First-principles data

| compound | space group | system | method | remark | largest shift of a host atom [Å] |
|---|---|---|---|---|---|
| Au2 Mn1 Nb1 | P4/mmm | neutral niobium self-interstitial, cell size N_atoms = 32 | GGA-PBEsol | doubtful | 2.544 |
| Cu6 Mo1 O8 | Pm-3 | neutral helium in an interstitial position, cell size N_atoms = 30 | r²SCAN | - | 0.012 |
| B2 Ba2 O6 Sr1 | C2/m | neutral lithium in an interstitial position, cell size N_atoms = 33 | r²SCAN | - | 0.322 |
| Be1 Se2 Zn1 | P-4m2 | neutral beryllium self-interstitial, cell size N_atoms = 32 | r²SCAN | - | 2.192 |
| NiAgCu2 | I4/mmm | neutral H interstitial, 32-atom cell | r²SCAN | - | 0.103 |
| RbGeO6I | P312 | neutral Ar interstitial, 27-atom cell | HSE | - | 0.231 |
| ordered In0.5Ga0.5P | Cm | neutral indium self-interstitial, cell size N_atoms = 32 | r²SCAN | - | 2.465 |
| Ca1 Sb1 Sc1 | P4/nmm | neutral antimony self-interstitial, cell size N_atoms = 24 | r²SCAN | - | 1.321 |